r2SCAN+rVV10 run on OH-terminated SiO2(101) (α-cristobalite, single silanols, 4.9 OH nm⁻²), etch step (*O)3TiF + HCl(g) → (*O)2TiClF···*OH (HCl adding across the Ti-O back bond; Ti in place of the reacting Si atom), periodic slab with a lateral area of 1.63 nm² finished: Ti-Cl distance at the transition state (a bond that the reaction forms) = 2.85 Å, O-H distance at the transition state (a bond that the reaction forms) = 1.26 Å, Cl-H distance at the transition state (a bond that the reaction breaks) = 1.50 Å, lower bound on the transition state's imaginary frequency = 377 cm-1
r2SCAN+rVV10 run on Mo(110) clean surface, reaction TiCl3* → TiCl2* + Cl* (further dissociation; following TiCl4 → TiCl3* + Cl*; the grafted Ti is bonded to three Mo of the surface), 1.12 nm² slab cell finished: Ti-Cl distance at the transition state (a bond that the reaction breaks) = 2.97 Å, lower bound on the transition state's imaginary frequency = 47 cm-1
r2SCAN+rVV10 run on Ru(0001) clean surface, reaction TiCl3* → TiCl2* + Cl* (further dissociation; following TiCl4 → TiCl3* + Cl*; the grafted Ti is bonded to three Ru of the surface), 1.01 nm² slab cell (remark: the saddle covers only a later part of the step) finished: Ti-Cl distance at the transition state (a bond that the reaction breaks) = 3.54 Å, lower bound on the transition state's imaginary frequency = 94 cm-1